First-principles data

palladium gallium fluoride (PdGa$_2$F$_8$) [C2/m, monoclinic], under 4 GPa pressure by M11-L → theoretical minimum vertical band gap 1.887 eV
PdRu$_3$Zr$_2$Si$_2$Ge [Amm2, orthorhombic] by BEEF-vdW → cell volume per atom 15.8 Å³/atom